crystal, symmetry, case, functional, remark, result
ZnGeN2, "I-42d, no. 122", free carriers (electrons), r²SCAN + SOC, -, thermopower at room temperature for a doping level of 1e+18 cm⁻³ -282 μV/K; thermopower at room temperature for a doping level of 1e+19 cm⁻³ -113 μV/K; thermopower at room temperature for a doping level of 1e+20 cm⁻³ -30 μV/K
NaBaScSi2O7, P21/m, holes, HSE06 + SOC, -, thermopower at room temperature for a doping level of 1e+18 cm⁻³ 683 μV/K; thermopower at room temperature for a doping level of 1e+19 cm⁻³ 485 μV/K; thermopower at room temperature for a doping level of 1e+20 cm⁻³ 290 μV/K; thermopower at room temperature for a doping level of 1e+21 cm⁻³ 110 μV/K
CaHPO4·2H2O, "Cc, no. 9", free carriers (electrons), HSE06 + SOC, -, thermopower at room temperature for a doping level of 1e+18 cm⁻³ -404 μV/K; thermopower at room temperature for a doping level of 1e+19 cm⁻³ -214 μV/K; thermopower at room temperature for a doping level of 1e+20 cm⁻³ -69 μV/K
wurtzite GeSi, P63mc, holes, r²SCAN + SOC, "The undoped crystal's own electrons and holes change the coefficient by 10 μV/K or more up to 10¹⁸ per cm³ at 600 K and up to 10¹⁹ at 900 K, and the second set's often at heavier doping and lower temperature too. Those values, of which some even have their sign reversed, hang on the gap, and on giving electrons and holes the same relaxation time. r2SCAN usually makes a gap too narrow. HSE06 gives these bands a gap of 0.91 eV", thermopower at room temperature for a doping level of 1e+18 cm⁻³ 343 μV/K; thermopower at room temperature for a doping level of 1e+19 cm⁻³ 178 μV/K; thermopower at room temperature for a doping level of 1e+20 cm⁻³ 78 μV/K
HgCd2Te3, "Cmc21, no. 36", free carriers (electrons), r²SCAN + SOC, "The undoped crystal's own electrons and holes change the coefficient by 10 μV/K or more up to 10¹⁸ per cm³ at 900 K, and the second set's often at heavier doping and lower temperature too. Those values hang on the gap, and on giving electrons and holes the same relaxation time. r2SCAN usually makes a gap too narrow. HSE06 gives these bands a gap of 0.76 eV", thermopower at room temperature for a doping level of 1e+18 cm⁻³ -142 μV/K; thermopower at room temperature for a doping level of 1e+19 cm⁻³ -46 μV/K
mullite-type Bi2Al4O9, -, free carriers (electrons), r²SCAN + SOC, -, thermopower at room temperature for a doping level of 1e+18 cm⁻³ -449 μV/K; thermopower at room temperature for a doping level of 1e+19 cm⁻³ -255 μV/K; thermopower at room temperature for a doping level of 1e+20 cm⁻³ -95 μV/K; thermopower at room temperature for a doping level of 1e+21 cm⁻³ -30 μV/K
ordered HgTe0.8Se0.2, "R3m, no. 160", free carriers (electrons), r²SCAN + SOC, "The undoped crystal's own electrons and holes change the coefficient by 10 μV/K or more up to 10¹⁹ per cm³ at 300 K, up to 10¹⁹ at 600 K and up to 10²⁰ at 900 K, and the second set's often at heavier doping and lower temperature too. Those values hang on the overlap, and on giving electrons and holes the same relaxation time. r2SCAN can close a real gap. HSE06 gives these bands a gap of 0.01 eV", thermopower at room temperature for a doping level of 1e+18 cm⁻³ -14 μV/K; thermopower at room temperature for a doping level of 1e+19 cm⁻³ -111 μV/K; thermopower at room temperature for a doping level of 1e+20 cm⁻³ -41 μV/K
HfZrO4, I41md, holes, r²SCAN + SOC, -, thermopower at room temperature for a doping level of 1e+18 cm⁻³ 582 μV/K; thermopower at room temperature for a doping level of 1e+19 cm⁻³ 385 μV/K; thermopower at room temperature for a doping level of 1e+20 cm⁻³ 195 μV/K; thermopower at room temperature for a doping level of 1e+21 cm⁻³ 58 μV/K
NaInS2, "R-3m, no. 166", p-type transport, r²SCAN + SOC, -, thermopower at room temperature for a doping level of 1e+18 cm⁻³ 702 μV/K; thermopower at room temperature for a doping level of 1e+19 cm⁻³ 503 μV/K; thermopower at room temperature for a doping level of 1e+20 cm⁻³ 307 μV/K; thermopower at room temperature for a doping level of 1e+21 cm⁻³ 128 μV/K
RbYS2, "R-3m, no. 166", p-type transport, r²SCAN + SOC, -, thermopower at room temperature for a doping level of 1e+18 cm⁻³ 530 μV/K; thermopower at room temperature for a doping level of 1e+19 cm⁻³ 337 μV/K; thermopower at room temperature for a doping level of 1e+20 cm⁻³ 174 μV/K; thermopower at room temperature for a doping level of 1e+21 cm⁻³ 49 μV/K
Cs5Nb2S4Cl9, "Immm, no. 71", free carriers (electrons), r²SCAN + SOC, "The electrons are so heavy that they may hop rather than move in bands, which the calculation assumes", thermopower at room temperature for a doping level of 1e+18 cm⁻³ -701 μV/K; thermopower at room temperature for a doping level of 1e+19 cm⁻³ -502 μV/K; thermopower at room temperature for a doping level of 1e+20 cm⁻³ -302 μV/K; thermopower at room temperature for a doping level of 1e+21 cm⁻³ -93 μV/K
Ba4Nb2WO12, "R3m, no. 160", free carriers (electrons), HSE06 + SOC, -, thermopower at room temperature for a doping level of 1e+18 cm⁻³ -533 μV/K; thermopower at room temperature for a doping level of 1e+19 cm⁻³ -336 μV/K; thermopower at room temperature for a doping level of 1e+20 cm⁻³ -153 μV/K; thermopower at room temperature for a doping level of 1e+21 cm⁻³ -77 μV/K
CdInSbS, "R3m, no. 160", free carriers (electrons), r²SCAN + SOC, "The undoped crystal's own electrons and holes change the coefficient by 10 μV/K or more up to 10¹⁹ per cm³ at 300 K, up to 10¹⁹ at 600 K and up to 10²⁰ at 900 K, and the second set's often at heavier doping and lower temperature too. Those values, of which some even have their sign reversed, hang on the gap, and on giving electrons and holes the same relaxation time. r2SCAN usually makes a gap too narrow. HSE06 gives these bands a gap of 0.04 eV", thermopower at room temperature for a doping level of 1e+18 cm⁻³ 25 μV/K; thermopower at room temperature for a doping level of 1e+19 cm⁻³ -95 μV/K; thermopower at room temperature for a doping level of 1e+20 cm⁻³ -33 μV/K
Ag2CdGeTe3Se, "Cm, no. 8", free carriers (electrons), r²SCAN + SOC, "The undoped crystal's own electrons and holes change the coefficient by 10 μV/K or more up to 10¹⁹ per cm³ at 600 K and up to 10¹⁹ at 900 K, and the second set's often at heavier doping and lower temperature too. Those values hang on the gap, and on giving electrons and holes the same relaxation time. r2SCAN usually makes a gap too narrow. HSE06 gives these bands a gap of 0.50 eV", thermopower at room temperature for a doping level of 1e+18 cm⁻³ -195 μV/K; thermopower at room temperature for a doping level of 1e+19 cm⁻³ -104 μV/K; thermopower at room temperature for a doping level of 1e+20 cm⁻³ -58 μV/K
ZnB4O7, "Cmcm, no. 63", free carriers (electrons), r²SCAN + SOC, -, thermopower at room temperature for a doping level of 1e+18 cm⁻³ -444 μV/K; thermopower at room temperature for a doping level of 1e+19 cm⁻³ -251 μV/K; thermopower at room temperature for a doping level of 1e+20 cm⁻³ -92 μV/K; thermopower at room temperature for a doping level of 1e+21 cm⁻³ -26 μV/K
K2PdS2, "Immm, no. 71", free carriers (electrons), HSE06 + SOC, -, thermopower at room temperature for a doping level of 1e+18 cm⁻³ -630 μV/K; thermopower at room temperature for a doping level of 1e+19 cm⁻³ -432 μV/K; thermopower at room temperature for a doping level of 1e+20 cm⁻³ -235 μV/K; thermopower at room temperature for a doping level of 1e+21 cm⁻³ -61 μV/K
PbP7, "P21/c, no. 14", p-type transport, r²SCAN + SOC, "The undoped crystal's own electrons and holes change the coefficient by 10 μV/K or more up to 10¹⁸ per cm³ at 900 K, and the second set's often at heavier doping and lower temperature too. Those values hang on the gap, and on giving electrons and holes the same relaxation time. r2SCAN usually makes a gap too narrow. HSE06 gives these bands a gap of 1.21 eV", thermopower at room temperature for a doping level of 1e+18 cm⁻³ 472 μV/K; thermopower at room temperature for a doping level of 1e+19 cm⁻³ 280 μV/K; thermopower at room temperature for a doping level of 1e+20 cm⁻³ 118 μV/K; thermopower at room temperature for a doping level of 1e+21 cm⁻³ 18 μV/K
ScAl(BO3)2, "R-3, no. 148", p-type transport, HSE06 + SOC, -, thermopower at room temperature for a doping level of 1e+18 cm⁻³ 661 μV/K; thermopower at room temperature for a doping level of 1e+19 cm⁻³ 463 μV/K; thermopower at room temperature for a doping level of 1e+20 cm⁻³ 271 μV/K; thermopower at room temperature for a doping level of 1e+21 cm⁻³ 120 μV/K
Ca4P2O, I4/mmm, holes, HSE06 + SOC, -, thermopower at room temperature for a doping level of 1e+18 cm⁻³ 521 μV/K; thermopower at room temperature for a doping level of 1e+19 cm⁻³ 327 μV/K; thermopower at room temperature for a doping level of 1e+20 cm⁻³ 161 μV/K; thermopower at room temperature for a doping level of 1e+21 cm⁻³ 57 μV/K
AlPO4, "I-4, no. 82", free carriers (electrons), r²SCAN + SOC, -, thermopower at room temperature for a doping level of 1e+18 cm⁻³ -419 μV/K; thermopower at room temperature for a doping level of 1e+19 cm⁻³ -227 μV/K; thermopower at room temperature for a doping level of 1e+20 cm⁻³ -76 μV/K
Ca2ZnP2, Cmc21, holes, r²SCAN + SOC, -, thermopower at room temperature for a doping level of 1e+18 cm⁻³ 440 μV/K; thermopower at room temperature for a doping level of 1e+19 cm⁻³ 251 μV/K; thermopower at room temperature for a doping level of 1e+20 cm⁻³ 113 μV/K; thermopower at room temperature for a doping level of 1e+21 cm⁻³ 49 μV/K
La2O2Se, "P-3m1, no. 164", p-type transport, r²SCAN + SOC, -, thermopower at room temperature for a doping level of 1e+18 cm⁻³ 521 μV/K; thermopower at room temperature for a doping level of 1e+19 cm⁻³ 325 μV/K; thermopower at room temperature for a doping level of 1e+20 cm⁻³ 150 μV/K; thermopower at room temperature for a doping level of 1e+21 cm⁻³ 44 μV/K
M'-YTaO4, "P2/c, no. 13", p-type transport, r²SCAN + SOC, -, thermopower at room temperature for a doping level of 1e+18 cm⁻³ 609 μV/K; thermopower at room temperature for a doping level of 1e+19 cm⁻³ 412 μV/K; thermopower at room temperature for a doping level of 1e+20 cm⁻³ 224 μV/K; thermopower at room temperature for a doping level of 1e+21 cm⁻³ 87 μV/K
AgCuS, "Cmcm, no. 63", p-type transport, r²SCAN + SOC, "The undoped crystal's own electrons and holes change the coefficient by 10 μV/K or more up to 10¹⁹ per cm³ at 600 K and up to 10²⁰ at 900 K, and the second set's often at heavier doping and lower temperature too. Those values, of which some even have their sign reversed, hang on the gap, and on giving electrons and holes the same relaxation time. r2SCAN usually makes a gap too narrow. HSE06 gives these bands a gap of 1.03 eV", thermopower at room temperature for a doping level of 1e+18 cm⁻³ 457 μV/K; thermopower at room temperature for a doping level of 1e+19 cm⁻³ 264 μV/K; thermopower at room temperature for a doping level of 1e+20 cm⁻³ 102 μV/K; thermopower at room temperature for a doping level of 1e+21 cm⁻³ 50 μV/K
defect chalcopyrite CdGa2S4, "I-4, no. 82", p-type transport, r²SCAN + SOC, -, thermopower at room temperature for a doping level of 1e+18 cm⁻³ 677 μV/K; thermopower at room temperature for a doping level of 1e+19 cm⁻³ 479 μV/K; thermopower at room temperature for a doping level of 1e+20 cm⁻³ 286 μV/K; thermopower at room temperature for a doping level of 1e+21 cm⁻³ 118 μV/K
AgInTeS4, "Imma, no. 74", p-type transport, HSE06 + SOC, -, thermopower at room temperature for a doping level of 1e+18 cm⁻³ 698 μV/K; thermopower at room temperature for a doping level of 1e+19 cm⁻³ 500 μV/K; thermopower at room temperature for a doping level of 1e+20 cm⁻³ 302 μV/K; thermopower at room temperature for a doping level of 1e+21 cm⁻³ 112 μV/K
C12H6N4O2Zn, "Pc, no. 7", free carriers (electrons), r²SCAN + SOC, "The electrons are so heavy that they may hop rather than move in bands, which the calculation assumes", thermopower at room temperature for a doping level of 1e+18 cm⁻³ -710 μV/K; thermopower at room temperature for a doping level of 1e+19 cm⁻³ -512 μV/K; thermopower at room temperature for a doping level of 1e+20 cm⁻³ -312 μV/K; thermopower at room temperature for a doping level of 1e+21 cm⁻³ -106 μV/K
GaAlN2, Pmc21, electrons, r²SCAN + SOC, -, thermopower at room temperature for a doping level of 1e+18 cm⁻³ -320 μV/K; thermopower at room temperature for a doping level of 1e+19 cm⁻³ -141 μV/K; thermopower at room temperature for a doping level of 1e+20 cm⁻³ -38 μV/K
MgMoTeO6, P21212, holes, HSE06 + SOC, -, thermopower at room temperature for a doping level of 1e+18 cm⁻³ 767 μV/K; thermopower at room temperature for a doping level of 1e+19 cm⁻³ 569 μV/K; thermopower at room temperature for a doping level of 1e+20 cm⁻³ 372 μV/K; thermopower at room temperature for a doping level of 1e+21 cm⁻³ 186 μV/K
ordered Hf0.75Zr0.25S2, "R-3m, no. 166", free carriers (electrons), r²SCAN + SOC, "The undoped crystal's own electrons and holes change the coefficient by 10 μV/K or more up to 10¹⁸ per cm³ at 900 K, and the second set's often at heavier doping and lower temperature too. Those values hang on the gap, and on giving electrons and holes the same relaxation time. r2SCAN usually makes a gap too narrow. HSE06 gives these bands a gap of 1.69 eV", thermopower at room temperature for a doping level of 1e+18 cm⁻³ -536 μV/K; thermopower at room temperature for a doping level of 1e+19 cm⁻³ -340 μV/K; thermopower at room temperature for a doping level of 1e+20 cm⁻³ -164 μV/K; thermopower at room temperature for a doping level of 1e+21 cm⁻³ -49 μV/K
MgZn2O3, Cc, electrons, r²SCAN + SOC, -, thermopower at room temperature for a doping level of 1e+18 cm⁻³ -327 μV/K; thermopower at room temperature for a doping level of 1e+19 cm⁻³ -147 μV/K; thermopower at room temperature for a doping level of 1e+20 cm⁻³ -40 μV/K
YBi2O4Br, "P4/mmm, no. 123", p-type transport, r²SCAN + SOC, -, thermopower at room temperature for a doping level of 1e+18 cm⁻³ 576 μV/K; thermopower at room temperature for a doping level of 1e+19 cm⁻³ 379 μV/K; thermopower at room temperature for a doping level of 1e+20 cm⁻³ 194 μV/K; thermopower at room temperature for a doping level of 1e+21 cm⁻³ 77 μV/K